Compound  Symmetry  System  observed  Functional  Remark  Result
Ga2S3  I4cm  -  Ga2S3 (Cc): formation enthalpy = -122.8 kcal/mol (298 K)  r2SCAN meta-GGA  -  formation enthalpy -0.76 eV per atom
Co4GeP3  P21/m  (001) surface  -  r2SCAN meta-GGA  on (001), next to Co, Ge and P  H2 dissociated-state energy with the fragments next to each other (r2SCAN meta-GGA) -0.33 eV
CsZr4N5  Cmmm  (010) surface  -  r²SCAN+rVV10  -  surface formation energy 1.30 J/m^2
Ag4AuRu3(SO4)8  P-1  -  -  r2SCAN meta-GGA  -  ρ_calc 4.50 g/cm3; cohesive energy 4.19 eV per atom; Fermi-level density of states 0.111 per eV per atom
Y2RuIr  Fm-3m  -  -  r2SCAN meta-GGA  -  ρ_calc 9.94 g/cm3; energy relative to the most stable decomposition products 31 meV per atom; cohesive energy 6.03 eV per atom; Fermi-level density of states 0.45 per eV per atom
YCu6Au6  Immm  -  -  r2SCAN meta-GGA  -  ρ_calc 13.53 g/cm3; energy relative to the most stable decomposition products -3 meV per atom; cohesive energy 3.95 eV per atom; Fermi-level density of states 0.33 per eV per atom
LiTa3Ru4  I4/mmm  (102) surface  -  r2SCAN meta-GGA  -  electron work function 3.96 eV
MnGaGe  P4/nmm  -  -  r2SCAN meta-GGA  -  mean atomic volume 16.2 A^3/atom
NaBa2La5Zn16Al8  Pmmm  -  -  r²SCAN+rVV10  -  formation enthalpy -0.36 eV per atom
Ba3Cr2O8  C2  -  -  r²SCAN+U  -  G 35 GPa; Young's modulus 91 GPa
VCrB8  Pmmm  -  -  r2SCAN meta-GGA  -  calculated energy gap 0.00 eV
CaAl2SiO4(OH)4  I41/a  -  density = 2.97 g/cm³ (chantalite, calculated from X-ray cell)  r2SCAN meta-GGA  -  ρ_calc 2.98 g/cm3; energy relative to the most stable decomposition products 4 meV per atom; cohesive energy 5.35 eV per atom